Calculated properties

Task: estimate the result of a mean-field microkinetic model on r2SCAN+rVV10//rev-vdW-DF2 (worse than guessing on published processes) for the thermal ALD cycle Co(CH$_2$CHCH$_2$)(CO)$_3$ → purge → SiH$_4$ → purge → H$_2$ → purge for CoSi$_2$ on the Co/Si-terminated (110) surface of CoSi$_2$ (doses: 10 Pa for 2 s then 100 Pa for 10 s then 100 Pa for 10 s, with 5 s purges) (remark: this model missed its lab check; the model has no sink for the precursor's carbon, so any that stays limits growth; no growth of CoSi2; that may be false, as this functional puts deposition too far uphill).
Answer: net growth per cycle (GPC) of Co at 100 °C 0.00 atoms/nm², net growth per cycle (GPC) of Si at 100 °C 0.00 atoms/nm², net growth per cycle (GPC) of Co at 200 °C 0.00 atoms/nm² and net growth per cycle (GPC) of Si at 200 °C 0.00 atoms/nm²

Q: What does a mean-field microkinetic model on r2SCAN+rVV10//rev-vdW-DF2 (worse than guessing on published processes) give for thermal ALD of Co on Co(0001) from Co(tmeda)Cl2, then O2, then NH3 (doses: 10 Pa for 2 s then 100 Pa for 10 s then 100 Pa for 10 s, with 5 s purges, tmeda: tetramethylethylenediamine) (remark: this model missed its lab check; depends on steps whose barriers are unknown; the model has no sink for the precursor's carbon, so any that stays limits growth; self-limited growth)?
A: The net growth per cycle (GPC) of Co at 400 °C is 2.6 atoms/nm².

Q: What does a mean-field microkinetic model on r2SCAN+rVV10//rev-vdW-DF2 (worse than guessing on published processes) give for thermal ALD of CoSi on Co/Si-terminated CoSi(100) from Co(iPr-amd)2, then Si2Cl6, then H2 (doses: 10 Pa for 2 s then 100 Pa for 10 s then 100 Pa for 10 s, with 5 s purges, iPr-amd: N,N'-diisopropylacetamidinate) (remark: this model missed its lab check; growth from the precursor alone may be false; the precursor already loosens a ligand as it lands; the model has no sink for the precursor's carbon, so any that stays limits growth; the precursor may be bound too weakly, as this method favours another spin; the slab's lower magnetic state isn't used; self-limited growth)?
A: The net growth per cycle (GPC) of Co at 400 °C is 1.6 atoms/nm² and the net growth per cycle (GPC) of Si at 400 °C is 1.6 atoms/nm².